1. Ca2Mn2O2SeS in #8: r²SCAN phonon cut-off frequency ν_max 585 cm⁻¹, ωLO,max at Γ 585 cm⁻¹, average phonon frequency 235 cm⁻¹, Debye temperature ΘD based on the mean phonon frequency ⟨ω⟩ 450 K, max. phononic bandgap width 36 cm⁻¹, zero-point energy 43.7 meV per atom
2. CuGaTeSe in I212121: r2SCAN+rVV10 phonon cut-off frequency ν_max 241 cm⁻¹, ωLO,max at Γ 240 cm⁻¹, average phonon frequency 144 cm⁻¹, Debye temperature ΘD based on the mean phonon frequency ⟨ω⟩ 276 K, max. phononic bandgap width 18 cm⁻¹, zero-point energy 26.7 meV per atom
3. CoVO4 in #12: r2SCAN+U phonon cut-off frequency ν_max 1041 cm⁻¹, ωLO,max at Γ 1041 cm⁻¹, average phonon frequency 453 cm⁻¹, Debye temperature ΘD based on the mean phonon frequency ⟨ω⟩ 869 K, max. phononic bandgap width 88 cm⁻¹, zero-point energy 84.3 meV per atom
4. Hf3BN2 in #71: r²SCAN phonon cut-off frequency ν_max 697 cm⁻¹, average phonon frequency 336 cm⁻¹, Debye temperature ΘD based on the mean phonon frequency ⟨ω⟩ 645 K, max. phononic bandgap width 194 cm⁻¹, zero-point energy 62.6 meV per atom, specific heat capacity at constant volume cV (T = 298 K) 0.203 J g⁻¹ K⁻¹
5. aluminium antimonate in #109: r²SCAN phonon cut-off frequency ν_max 834 cm⁻¹, ωLO,max at Γ 831 cm⁻¹, average phonon frequency 452 cm⁻¹, Debye temperature ΘD based on the mean phonon frequency ⟨ω⟩ 867 K, max. phononic bandgap width 23 cm⁻¹, zero-point energy 84.1 meV per atom
6. Cu3MgFe2O8 in #166: r2SCAN+U (remark: may be too low, without LO-TO splitting) phonon cut-off frequency ν_max 662 cm⁻¹
7. BaPdIrO6 in #149: r²SCAN phonon cut-off frequency ν_max 693 cm⁻¹, average phonon frequency 356 cm⁻¹, Debye temperature ΘD based on the mean phonon frequency ⟨ω⟩ 682 K, max. phononic bandgap width 150 cm⁻¹, zero-point energy 66.1 meV per atom, specific heat capacity at constant volume cV (T = 298 K) 0.320 J g⁻¹ K⁻¹
8. 2H-lanthanum(II) bromide: r2SCAN+rVV10 phonon cut-off frequency ν_max 199 cm⁻¹, average phonon frequency 107 cm⁻¹, Debye temperature ΘD based on the mean phonon frequency ⟨ω⟩ 206 K, max. phononic bandgap width 0 cm⁻¹, zero-point energy 20.0 meV per atom, specific heat capacity at constant volume cV (T = 298 K) 0.244 J g⁻¹ K⁻¹
9. Sn7GeO16 in Immm: r²SCAN phonon cut-off frequency ν_max 791 cm⁻¹, average phonon frequency 391 cm⁻¹, Debye temperature ΘD based on the mean phonon frequency ⟨ω⟩ 750 K, max. phononic bandgap width 48 cm⁻¹, zero-point energy 72.7 meV per atom, specific heat capacity at constant volume cV (T = 298 K) 0.378 J g⁻¹ K⁻¹
10. lithium iron arsenide in #129: r²SCAN (remark: may be too low, without LO-TO splitting) phonon cut-off frequency ν_max 351 cm⁻¹
11. Ca3(BO3)As in #194: r²SCAN phonon cut-off frequency ν_max 1364 cm⁻¹, ωLO,max at Γ 1342 cm⁻¹, average phonon frequency 380 cm⁻¹, Debye temperature ΘD based on the mean phonon frequency ⟨ω⟩ 728 K, max. phononic bandgap width 298 cm⁻¹, zero-point energy 70.6 meV per atom
12. CaY2Ge4O12 in #67: r²SCAN phonon cut-off frequency ν_max 900 cm⁻¹, ωLO,max at Γ 890 cm⁻¹, average phonon frequency 385 cm⁻¹, Debye temperature ΘD based on the mean phonon frequency ⟨ω⟩ 739 K, max. phononic bandgap width 118 cm⁻¹, zero-point energy 71.7 meV per atom